DFT results

Calculations on the (110) surface of TiAu2 (I4/mmm) (ending in TiAu2 over TiAu2) with r2SCAN yield a tensile surface stress averaged over directions of 2.4 N/m.
Calculations on the (100) surface of Sc2O2(SeO3) (P21/c) (ending in O over Se) with r2SCAN yield a tensile surface stress averaged over directions of 0.6 N/m.
Calculations on the (10-4) surface of ReO2F3 (P21/c) (ending in O0.5F0.5 (out of ReO2F2) over Re0.5O0.5F0.5 (out of ReO2F2), half a plane of F, half a plane of F, Re0.5O1.5F1.5 (out of ReO2F2), ReO1.5F1.5 (out of ReO2F2) and F) with r2SCAN+rVV10 yield a tensile surface stress averaged over directions of 0.0 N/m.
With r2SCAN+rVV10, we obtain for the (0001) trigonal Bi4In2S9 surface (P-3c1) (Bi termination above 3 S and In) a tensile surface stress averaged over directions of 0.8 N/m.
With r2SCAN, we obtain for the (0001) α-IrSn4 surface (half a layer of Sn termination above Sn) a tensile surface stress averaged over directions of 0.9 N/m.
Calculations on the (100) cubic SrPtSi surface (P213) (Si termination above Sr) with r2SCAN yield a tensile surface stress averaged over directions of 0.6 N/m.
With r2SCAN, we obtain for the (001) tetragonal Ba2PdO2F2 surface (I4/mmm) (half a layer of F termination above Ba) a tensile surface stress averaged over directions of 3.1 N/m.
With r2SCAN, we obtain for the (101) tetragonal MnAu4 surface (I4/m) (Au termination above Au and Mn) a tensile surface stress averaged over directions of 1.3 N/m.
With r2SCAN, we obtain for the (20-1) monoclinic La3Ni2In3 surface (C2/m) (half a layer of La termination above In) a tensile surface stress averaged over directions of 1.2 N/m.
Calculations on the (101) tetragonal CeAu4Cd2 surface (I4/mmm) (half a layer of Ce termination above Cd) with r2SCAN yield a tensile surface stress averaged over directions of 0.9 N/m.
Calculations on the (0001) hexagonal Y5Si3C surface (P63/mcm) (half a layer of Y2C termination above Y3Si3) with r2SCAN yield a tensile surface stress averaged over directions of 0.2 N/m.
With r2SCAN, we obtain for the (11-20) rhombohedral Zn2SeS surface (R3m) (Zn2SeS termination above Zn2SeS) a tensile surface stress averaged over directions of 0.3 N/m.